A Nb_In center in ZB InP was studied in HSE, where its shortest Nb–P bond length, q = +2 equals 2.39 Å, its Nb off-site displacement, q = +2 equals 0.07 Å, its shortest Nb–P bond length, q = 0 equals 2.47 Å and its Nb off-site displacement, q = 0 equals 0.05 Å. Within r²SCAN, ordered Ge-for-Si substitution (1 per 2 Si sites) in Si (space group Fd-3m) (F-43m SiGe cell, zero net charge, [111] tensile loading, transverse and shear stresses relaxed) (remark: on a k-mesh that may miss the band edges) is found to have a theoretical energy gap E_g at 12.5% elongation (top of the filled states to bottom of the empty states, vanishing if the solute adds free electrons or holes) of 0.00 eV, a theoretical energy gap E_g at 15% elongation (top of the filled states to bottom of the empty states, vanishing if the solute adds free electrons or holes) of 0.00 eV, a theoretical energy gap E_g at 17.5% elongation (top of the filled states to bottom of the empty states, vanishing if the solute adds free electrons or holes) of 0.00 eV, a theoretical energy gap E_g at 20% elongation (top of the filled states to bottom of the empty states, vanishing if the solute adds free electrons or holes) of 0.00 eV and a theoretical energy gap E_g at 22.5% elongation (top of the filled states to bottom of the empty states, vanishing if the solute adds free electrons or holes) of 0.00 eV. An O atom (of a hydroxyl; neighbours Ga at 1.99 Å (which has 5 O), Ga at 2.02 Å (4 O), In at 2.43 Å (5 O); H at 0.971 Å; 0.97 Å from the defect) at an O vacancy holding two H (charge +2; as one H on metal and a hydroxyl; the missing O was bonded to 2 In, 1 Ga and 1 Zn; nearest metals Ga at 1.7 Å, In at 2.2 Å, Zn at 2.6 Å, In at 2.7 Å and Ga at 3.7 Å) in amorphous indium gallium zinc oxide with an atomic ratio of In:Ga:Zn = 1:3:2 was studied in LAK on r2SCAN geometries (remark: such values missed their lab check; a learned potential made the glass), where its ¹⁷O quadrupolar coupling constant C_Q equals -6.61 MHz and its EFG tensor asymmetry equals 0.22. [NbO(C5H7O2)(OH)2(H2O)] in water (octahedral, singlet, ligand bound by 2 carbonyl O; ligand, in any protonation state: acetylacetonate) was studied in B3LYP-D4/C-PCM with 12 explicit outer waters, where its mean bond length from Nb to the ligand's carbonyl O equals 2.112 Å, its mean Nb–oxo bond distance equals 1.740 Å, its d_avg(Nb–OH) equals 1.958 Å, its mean bond length ⟨Nb–O_w⟩ equals 2.350 Å, its number of hydrogen bonds accepted from the solute by outer-shell water molecules equals 3 and its number of hydrogen bonds donated to the solute by outer-shell water molecules equals 4. polar orthorhombic (Pca21) Hf0.5Zr0.5O2 ((001) thin film, in-plane biaxial strain +2%, one Hf16Zr16O64 quasirandom supercell, homogeneous ferroelectric switching along the polar/spacer layer-exchange path) was studied in r2SCAN+rVV10, where its saddle-point volume per cation site equals 34.68 Å³ and its theoretical band gap (at the transition state) equals 4.69 eV. The band of the skeletal bend at N bonded to two C, Hf and Si (mixed with the skeletal bend at Si bonded to two C, N and O; one mode per cell) at the reacting site after the step O-H* + SiMe2(NMe2)2 → O-SiMe2(NMe2)* + HNMe2 on hydroxylated m-HfO2(-111) surface (OH coverage: 2.3 nm⁻² terminal, 2.3 nm⁻² bridging) (simulation cell of 1.3 nm²) was studied in GGA-PBEsol (remark: such values missed their lab check in r2SCAN+rVV10; the product may have lower forms), where its vibrational frequency in the harmonic approximation equals 446 cm-1. Within ωB97X-D3(BJ), the gas-phase ligand exchange Cu(P(CH3)3)(acac) + AlH3 → CuH(P(CH3)3) + AlH2(acac) (acac: acetylacetonate) is found to have a r(Cu–H) for the bond formed in the first product of 1.54 Å, a Mayer bond order (MBO) of the newly formed Cu–H bond in the first product of 0.95, a Hirshfeld charge of Cu in the first product of 0.06 e, a length of the new aluminum–oxygen bond in the second reaction product of 1.84 Å, an Al–O Mayer bond order in the second product (new bond) of 1.38 and an Al Hirshfeld charge (product 2) of 0.41 e. the aqueous cleavage of the Si-N bond of Si(SiH3)(NH2)2-NHSiH3 (a cluster model of silicon-rich nitride) by OH⁻ (3 additional explicit water molecules, 1 M etchant, associative mechanism) was studied in LC-ωPBE-D3(BJ)/SMD//B3LYP-D4 (remark: this method missed its lab check), where its Gibbs energy change ΔG for forming the prereaction complex from the separated reactants at 25 °C equals 36.1 kJ mol⁻¹, its G_rel of the 1st TS (forming Si–O bond, 25 °C, zero at separated reactants) equals 56.4 kJ mol⁻¹, its G_rel of the intermediate (adduct, 25 °C, separated reactants as reference) equals 29.8 kJ mol⁻¹, its ΔG‡ of the second TS (Si–N scission with H transfer, 25 °C) measured from the separated reactants equals 52.9 kJ mol⁻¹ and its ΔG of the product complex vs. separated reactants (25 °C) equals -17.1 kJ mol⁻¹. A vacancy of Ge in rutile GeO2 (space group P42/mnm) (charge -2, spin 1, about Ci symmetry, nucleus: O with 2 Ge at 1.77 to 1.78 Å, 2.77 Å from the atom with the most spin, mean of 2 alike) was studied in r2SCAN on HSE06 geometries (remark: in a test radical the isotropic part was over 25% off the all-electron value), where its isotropic hyperfine parameter a for ¹⁷O equals -5.26 MHz and its uniaxial hyperfine constant b of the oxygen-17 nucleus (A∥ = a + 2b) equals -3.04 MHz. the reaction CNH* → NH* + C* on Mo/Si-terminated tetragonal MoSi2(110) was studied in r2SCAN+rVV10//rev-vdW-DF2 (remark: the same calculation in rev-vdW-DF2 missed its lab check), where its energy barrier for the surface reaction from the adsorbed initial state equals 1.21 eV. Within DD-r2SCAN, the F_i-v_Ge complex in diamond-cubic Ge (space group Fd-3m) (μ_tot(q = -1) = 2 μB, μ_tot(q = -2) = 1 μB) (remark: the spin is unsure; such values missed their lab check) is found to have a reorganization energy in charge state -1, from the optimized geometry of charge state -2 of 0.12 eV and a reorganization energy in charge state -2, from the optimized geometry of charge state -1 of 0.14 eV. Within transition-state theory on r2SCAN+rVV10, tricarbonyl(trimethylenemethane)ruthenium adsorbed on a full inhibitor layer of (dimethylamino)trimethylsilane (bound by SiMe3(NMe2) + H* → SiC3H9* + C2H7N; 2.8 per nm²) on Cu2O(100) with 5.6 bridging OH per nm² (a model of copper's native oxide) (1.43 nm² cell, gas at 10 Pa) (remark: not checked against measurements; with estimated vibrations) is found to have a log10 of the equilibrium fractional coverage by the intact molecule at 250 °C, ignoring reactions of -11.3. Within PBEsol (partly with r2SCAN force constants) + T-matrix and Boltzmann transport, a Sn_Mg center in magnesium oxide (MgO) (space group Fm-3m) (BTE-RTA at 300 K, neutral defect density of 1e20 cm^-3) (remark: the same calculation in r2SCAN missed its lab check) is found to have an upper cutoff frequency for 50% of the cumulative phonon thermal conductivity of 6.4 THz and a phonon mean free path (MFP) at which cumulative κ reaches 50% of the total of 21 nm. Within a mean-field microkinetic model on r2SCAN+rVV10//rev-vdW-DF2 (worse than guessing on published processes), CoSi thermal ALD (Co(acac)2 → SiHCl3 → H2) on Co/Si-terminated CoSi(100) (doses: 10 Pa for 2 s then 100 Pa for 10 s then 100 Pa for 10 s, with 5 s purges, acac: acetylacetonate) (remark: this model missed its lab check; growth from the precursor alone may be false; the model has no sink for the precursor's carbon, so any that stays limits growth; some by-products' volatility is assumed; the precursor may be bound too weakly, as this method favours another spin; the slab's lower magnetic state isn't used; self-limited growth) is found to have a net Co GPC at 400 °C of 1.4 atoms/nm² and a net Si GPC at 400 °C of 1.4 atoms/nm². Within HISS + one-dimensional multiphonon theory with HSE06 coupling, a vacancy of C next to a vacancy of Si in 4H-SiC (space group P63mc) (on the quasi-cubic site of C and the quasi-cubic site of Si, net spin 1 μB at charge -1 and 0 μB at charge -2, in a metastable form at charge -2) (remark: such values missed their lab check badly, and real capture can be far faster) is found to have an electron capture cross section by direct multiphonon emission at 300 K for the defect in charge state -1 of 9.7e-19 cm². One HCl molecule in phosphosilicate glass with one P to eight Si (modelled as Si32P4O74) (at one cell's bottleneck, in a ring of 9 Si, 1 P and 10 O atoms, centred 2.23 Å from the nearest atom of the undisturbed glass, closest contact H to O 2.14 Å) was studied in rev-vdW-DF2 on r2SCAN+rVV10 geometries (remark: not checked against measurements; the glass is a bond-switching model; for the intact gas, which may also react with the glass), where its overall permeation barrier along the optimal minimum-energy path (MEP) through the glass, referenced to the isolated gas species equals 1.09 eV and its diffusion barrier (highest point on the lowest-barrier path through the glass, relative to the lowest-energy site) equals 1.33 eV. the Si–Se pair (neutral atoms, isolated) (lowest-energy state found, zero impact parameter, as a function of c.m. collision energy) was studied in scalar-relativistic r2SCAN (remark: not checked against measurements), where its distance of closest approach at 1 eV equals 1.573 Å, its distance of closest approach at 3 eV equals 1.527 Å, its distance of closest approach at 10 eV equals 1.411 Å, its distance of closest approach at 30 eV equals 1.227 Å, its distance of closest approach at 100 eV equals 0.950 Å and its distance of closest approach at 300 eV equals 0.711 Å. The reaction AlMe2(OiPr) → AlC4H10O* + CH3* (AlMe2(OiPr) = isopropoxodimethylaluminium) on bare W(110) (1.13 nm² cell, gas at 10 Pa) was studied in transition-state theory on r2SCAN+rVV10 (remark: this method missed its lab check on sticking probabilities; an unconfirmed saddle; the product can fall back, so it assumes a further step that takes 1 s; with estimated vibrations), where its log10 of the net rate per site in s⁻¹ at 150 °C, for this reaction in the absence of competing ones equals 4.4, its log10 of the net rate per site in s⁻¹ at 250 °C, for this reaction in the absence of competing ones equals 4.3, its log10 of the net rate per site in s⁻¹ at 350 °C, for this reaction in the absence of competing ones equals 4.0 and its log10 of the net rate per site in s⁻¹ at 450 °C, for this reaction in the absence of competing ones equals 3.6. Within PBE0-D3(BJ), the gas-phase reaction Ti(C5Me5)(OiPr)3 → Ti(C5Me5)(OiPr)2 + OiPr is found to have a Ti-O internuclear distance to the outgoing ligand in the undissociated reactant of 1.842 Å, a total bond order to the leaving ligand (Wiberg-Mayer analysis) of 0.87, a relaxed force constant of the breaking bond of 299 N/m, a net charge on the dissociating ligand in the undissociated reactant from Bader analysis of -0.60 e and a D_e (frozen fragment geometries) of 422 kJ mol⁻¹. The reaction Si-O + H2O → Si-OH + H-O of one molecule with one Si-O bond in La2Si2O7 (amorphous) (at one typical 1.64 Å bond of the attacked SiO4 unit, leaving O shared by 1 Si and 2 La, its other bonds at 95° and 118° to this one) was studied in r2SCAN+rVV10 (remark: a learned potential made the glass; other bonds change too; the highest of 3 saddles; rough, as the saddle's unstable mode wasn't resolved; a higher saddle may lie on the way), where its ZPE correction to the barrier measured from the separated reactants (free gas and empty glass) equals 0.08 eV. The reaction N-H* + Ru(EtCp)(dmpd) → N-Ru(EtCp)* + Hdmpd (Ru(EtCp)(dmpd) = (2,4-dimethylpentadienyl)(ethylcyclopentadienyl)ruthenium) at a full inhibitor layer of acetic acid (bound by AcOH + NH2* → C2H3O2* + NH3; 4.3 per nm²), less one molecule per cell, on a-Si3N4 with 4.3 NH2/nm² and 4.3 NH/nm² (surface cell area 1.16 nm², p = 10 Pa) was studied in transition-state theory on ωB97M-V//r2SCAN+rVV10 (remark: not checked against measurements; from a constrained structure, not a true saddle; its edge-sharing tetrahedra may be unusually reactive; one patch of a glass that a learned potential made; the slab has a lower form; with estimated vibrations), where its log10 of the net rate per site in s⁻¹ at 150 °C, for this reaction in the absence of competing ones equals -25.1, its log10 of the net rate per site in s⁻¹ at 250 °C, for this reaction in the absence of competing ones equals -20.4 and its log10 of the net rate per site in s⁻¹ at 350 °C, for this reaction in the absence of competing ones equals -17.3. Within RPBE//rev-vdW-DF2, the reaction AlH2(N(CH3)2)* → AlH(N(CH3)2)* + H* on Al-terminated γ-TiAl(110) (remark: this method puts whole depositions too far uphill) is found to have a reaction energy with each species adsorbed separately of -0.36 eV. An O atom (bonded to 2 Ga and 2 Zn; 2.30 Å from the defect) at an O vacancy holding one H (charge +1; as H on metal; the missing O was bonded to 1 Ga and 2 Zn; nearest metals Ga at 1.5 Å, Zn at 2.0 Å, Zn at 2.6 Å, Ga at 2.9 Å and Ga at 2.9 Å) in amorphous InGaZnO4 cooled from the melt at 3 K/ps was studied in LAK on r2SCAN geometries (remark: such values missed their lab check; a learned potential made the glass; includes a lasting rearrangement of the glass), where its ¹⁷O quadrupolar coupling constant C_Q equals 3.19 MHz. the gas-phase reaction Ge(NHMe)4 → Ge(NHMe)3 + NHMe was studied in ωB97M(2)//PBE0-D3(BJ) (remark: not checked against measurements), where its DH_298 (bond dissociation enthalpy) equals 343.3 kJ mol⁻¹.